rev-vdW-DF2//r²SCAN+rVV10 predicts that an inhibitor layer of CF3C2H4SH (bound by CF3C2H4SH + NH2* → C3H4SF3* + NH3) on amorphous Si3N4 with surface densities of 4.3 NH2 and 4.3 NH per nm² (lateral cell area: 1.16 nm²) (remark: r2SCAN+rVV10 missed its lab check on layers' densities and losses; one patch of a glass that a learned potential made; the slab has a lower form; this layer may not form) has a ΔE per molecule added, θ = 0 → 0.9 nm⁻² of -0.42 eV, a ΔE per molecule added, θ = 0.9 → 1.7 nm⁻² of -0.35 eV, a ΔE per molecule added, θ = 1.7 → 2.6 nm⁻² of -0.37 eV, a ΔE per molecule added, θ = 2.6 → 3.4 nm⁻² of 0.01 eV and a ΔE per molecule added, θ = 3.4 → 4.3 nm⁻² of 0.48 eV.
optB88-vdW on rev-vdW-DF2 geometries gives an ordered monolayer of the alkyne C20H38 (Si-H* + R-C≡CH → Si-CH=CHR*, R = octadecyl) on H–Si(111) (one H on each surface Si) (remark: not checked against measurements; a small difference, which magnifies errors) a reaction energy per additional molecule as coverage goes from 3.13 to 3.91 nm⁻² (negative if favourable) of -4.6 eV and a reaction energy per additional molecule as coverage goes from 3.91 to 5.21 nm⁻² (negative if favourable) of -1.1 eV.
ωB97M-V//r²SCAN+rVV10 gives an inhibitor layer of pyridine (bound by pyridine + H* → C5H6N*) on a-WO3 with 4.1 OH/nm² (W native oxide model) (lateral cell area: 1.46 nm²) (remark: r2SCAN+rVV10 missed its lab check on layers' densities and losses; one patch of a glass that a learned potential made; this layer may not form) a ΔE per molecule added, θ = 0 → 0.7 nm⁻² of -1.32 eV.
r²SCAN+rVV10 on rev-vdW-DF2 geometries gives an ordered monolayer of the thiol C6H6S (R-SH → RS* + H*, R = phenyl, H* on a surface anion) on Al2O3(0001) (α phase, clean surface) (remark: not checked against measurements; a small difference, which magnifies errors) a reaction energy per additional molecule as coverage goes from 2.56 to 3.41 nm⁻² (negative if favourable) of -1.2 eV and a reaction energy per additional molecule as coverage goes from 3.41 to 5.11 nm⁻² (negative if favourable) of -0.7 eV.
optB88-vdW//r²SCAN+rVV10 gives an inhibitor layer of pyridine (bound by pyridine → C5H4N* + H*) on amorphous MoO3 with an OH density of 4.1 nm⁻², as a model of native Mo oxide (lateral cell area: 1.46 nm²) (remark: r2SCAN+rVV10 missed its lab check on layers' densities and losses; its electronic state is in doubt; not fully relaxed; one more molecule would fit; one patch of a glass that a learned potential made; sensitive to the site; some protons have moved; this layer may not form) a ΔE per molecule added, θ = 1.4 → 2 nm⁻² of -0.65 eV and a ΔE per molecule added, θ = 2 → 2.7 nm⁻² of -0.34 eV.
BEEF-vdW on rev-vdW-DF2 geometries predicts that an ordered monolayer of the phosphonic acid C6H7O3P (R-PO(OH)2 → RPO3H* + ½ H2, R = phenyl) on bare Ta(110) substrate (remark: not checked against measurements; a small difference, which magnifies errors) has a reaction energy per additional molecule as coverage goes from 3.72 to 4.35 nm⁻² (negative if favourable) of -3.0 eV.
r²SCAN+rVV10 on rev-vdW-DF2 geometries gives an ordered monolayer of the phosphonic acid C10H6F17O3P (R-PO(OH)2 → RPO3H* + ½ H2, R = 1H,1H,2H,2H-perfluorodecyl) on clean TiN(100) (remark: not checked against measurements; a small difference, which magnifies errors) a reaction energy per additional molecule as coverage goes from 2.80 to 3.20 nm⁻² (negative if favourable) of -6.5 eV and a reaction energy per additional molecule as coverage goes from 3.20 to 3.74 nm⁻² (negative if favourable) of -3.3 eV.
ωB97M-V//r²SCAN+rVV10 gives an inhibitor layer of butanal (bound by butanal + H* → C4H9O*) on monoclinic ZrO2(-111), hydroxylated (4.5 bridging OH per nm²) (lateral cell area: 1.33 nm²) (remark: r2SCAN+rVV10 missed its lab check on layers' densities and losses) a ΔE per molecule added, θ = 0 → 0.8 nm⁻² of -1.50 eV, a ΔE per molecule added, θ = 0.8 → 1.5 nm⁻² of -1.55 eV, a ΔE per molecule added, θ = 1.5 → 2.3 nm⁻² of -1.54 eV, a ΔE per molecule added, θ = 2.3 → 3 nm⁻² of -1.44 eV and a ΔE per molecule added, θ = 3 → 3.8 nm⁻² of -0.69 eV.
optB88-vdW on rev-vdW-DF2 geometries gives an ordered monolayer of the phosphonic acid C6H7O3P (R-PO(OH)2 → RPO3* + H2, R = phenyl) on bare Ru(0001) substrate (remark: not checked against measurements; a small difference, which magnifies errors) a reaction energy per additional molecule as coverage goes from 3.17 to 3.97 nm⁻² (negative if favourable) of -3.4 eV and a reaction energy per additional molecule as coverage goes from 3.97 to 4.54 nm⁻² (negative if favourable) of -2.2 eV.
r²SCAN+rVV10 predicts that an inhibitor layer of 1,3-dimethylimidazol-2-ylidene (bound by IMe + H* → C5H9N2*) on methylated amorphous SiO2 (a model of SiOCH), with 2.8 Si-CH3 and 1.4 OH per nm² (1.45 nm² cell) (remark: this method missed its lab check on layers' densities and losses; one more molecule would fit; one patch of a glass that a learned potential made; the slab may have a lower form; this layer may not form) has a ΔE per molecule added, θ = 0 → 0.7 nm⁻² of -1.60 eV and a ΔE per molecule added, θ = 0.7 → 1.4 nm⁻² of -0.90 eV.
r²SCAN+rVV10 on rev-vdW-DF2 geometries gives an ordered monolayer of the carboxylic acid C11H5F17O2 (R-COOH → RCOO* + H*, R = 1H,1H,2H,2H-perfluorodecyl, H* on a surface anion) on bare monoclinic HfO2(001) (remark: not checked against measurements; a small difference, which magnifies errors; at one density or more, includes a rearrangement of the surface) a reaction energy per additional molecule as coverage goes from 1.90 to 2.53 nm⁻² (negative if favourable) of -3.3 eV and a reaction energy per additional molecule as coverage goes from 2.53 to 3.79 nm⁻² (negative if favourable) of -3.0 eV.
rev-vdW-DF2//r²SCAN+rVV10 predicts that an inhibitor layer of acetic acid (bound by AcOH → C2H3O* + O* + ½ H2) on clean molybdenum (110) surface (lateral cell area: 1.54 nm²) (remark: r2SCAN+rVV10 missed its lab check on layers' densities and losses; the first product reacted further) has a ΔE per molecule added, θ = 0 → 0.7 nm⁻² of -3.70 eV, a ΔE per molecule added, θ = 0.7 → 1.3 nm⁻² of -3.67 eV, a ΔE per molecule added, θ = 1.3 → 2 nm⁻² of -3.59 eV, a ΔE per molecule added, θ = 2 → 2.6 nm⁻² of -3.13 eV, a ΔE per molecule added, θ = 2.6 → 3.3 nm⁻² of -2.75 eV and a ΔE per molecule added, θ = 3.3 → 3.9 nm⁻² of -2.47 eV.
RPBE//r²SCAN+rVV10 predicts that an inhibitor layer of aniline (bound by aniline → C6H6N* + ½ H2) on bare Cu(110) (1.08 nm² cell) (remark: r2SCAN+rVV10 missed its lab check on layers' densities and losses) has a ΔE per molecule added, θ = 0 → 0.9 nm⁻² of 0.63 eV, a ΔE per molecule added, θ = 0.9 → 1.9 nm⁻² of 1.08 eV, a ΔE per molecule added, θ = 1.9 → 2.8 nm⁻² of -0.17 eV, a ΔE per molecule added, θ = 2.8 → 3.7 nm⁻² of 0.50 eV and a ΔE per molecule added, θ = 3.7 → 4.6 nm⁻² of 1.89 eV.
RPBE//r²SCAN+rVV10 predicts that an inhibitor layer of acetylacetone (enol) (bound by Hacac → C5H7O2* + H*) on bare C54-TiSi2(001) (1.57 nm² cell) (remark: r2SCAN+rVV10 missed its lab check on layers' densities and losses; the slab has a lower form) has a ΔE per molecule added, θ = 0 → 0.6 nm⁻² of -1.71 eV, a ΔE per molecule added, θ = 0.6 → 1.3 nm⁻² of -1.16 eV, a ΔE per molecule added, θ = 1.3 → 1.9 nm⁻² of -1.38 eV, a ΔE per molecule added, θ = 1.9 → 2.6 nm⁻² of -0.69 eV and a ΔE per molecule added, θ = 2.6 → 3.2 nm⁻² of 3.04 eV.
r²SCAN+rVV10 on rev-vdW-DF2 geometries predicts that an ordered monolayer of the alcohol C4H10O (R-OH → RO* + ½ H2, R = butyl) on bare W(110) substrate (remark: not checked against measurements; a small difference, which magnifies errors) has a reaction energy per additional molecule as coverage goes from 3.54 to 4.04 nm⁻² (negative if favourable) of -1.6 eV and a reaction energy per additional molecule as coverage goes from 4.04 to 4.72 nm⁻² (negative if favourable) of -1.0 eV.
optB88-vdW//r²SCAN+rVV10 gives an inhibitor layer of butanethiol (bound by BuSH + OH* → C4H9S* + H2O) on hydroxylated hexagonal La2O3(0001), with 10.0 OH per nm² (1.20 nm² cell) (remark: r2SCAN+rVV10 missed its lab check on layers' densities and losses; the slab has a lower form) a ΔE per molecule added, θ = 5 → 5.8 nm⁻² of 0.05 eV and a ΔE per molecule added, θ = 5.8 → 6.7 nm⁻² of 1.17 eV.
BEEF-vdW on rev-vdW-DF2 geometries predicts that an ordered monolayer of the phosphonic acid C7H9O3P (R-PO(OH)2 → RPO3H* + H*, R = benzyl, H* on a surface anion) on clean Cu2O(111) (remark: not checked against measurements; a non-stoichiometric surface may be more stable; a small difference, which magnifies errors; at one density or more, not every molecule is bonded to the surface; at one density or more, protons moved, so the layer isn't quite the equation's product; at one density or more, includes a rearrangement of the surface) has a reaction energy per additional molecule as coverage goes from 3.23 to 4.84 nm⁻² (negative if favourable) of -0.3 eV.
rev-vdW-DF2 predicts that an ordered monolayer of the thiol C6HF5S (R-SH → RS* + ½ H2, R = pentafluorophenyl) on bare Au(111) substrate (remark: not checked against measurements; without the metal adatoms that real thiolates bind; without the herringbone reconstruction; a small difference, which magnifies errors) has a reaction energy per additional molecule as coverage goes from 2.75 to 3.43 nm⁻² (negative if favourable) of -0.9 eV and a reaction energy per additional molecule as coverage goes from 3.43 to 3.92 nm⁻² (negative if favourable) of 0.4 eV.
rev-vdW-DF2//r²SCAN+rVV10 gives an inhibitor layer of (dimethylamino)trimethylsilane (bound by SiMe3(NMe2) + H* → SiC3H9* + C2H7N) on Ge(100)-(2×1):H with one H per dimer atom (lateral cell area: 1.28 nm²) (remark: r2SCAN+rVV10 missed its lab check on layers' densities and losses; this layer may not form) a ΔE per molecule added, θ = 0 → 0.8 nm⁻² of -0.12 eV, a ΔE per molecule added, θ = 0.8 → 1.6 nm⁻² of -0.17 eV and a ΔE per molecule added, θ = 1.6 → 2.3 nm⁻² of 0.20 eV.
RPBE//r²SCAN+rVV10 gives an inhibitor layer of butanethiol (bound by BuSH → C4H9S* + H*) on bare CoSi2(111), ending in a Si-Co-Si trilayer (1.10 nm² cell) (remark: r2SCAN+rVV10 missed its lab check on layers' densities and losses) a ΔE per molecule added, θ = 0 → 0.9 nm⁻² of -1.09 eV, a ΔE per molecule added, θ = 0.9 → 1.8 nm⁻² of -0.88 eV, a ΔE per molecule added, θ = 1.8 → 2.7 nm⁻² of -0.49 eV, a ΔE per molecule added, θ = 2.7 → 3.6 nm⁻² of 0.10 eV and a ΔE per molecule added, θ = 3.6 → 4.6 nm⁻² of 0.51 eV.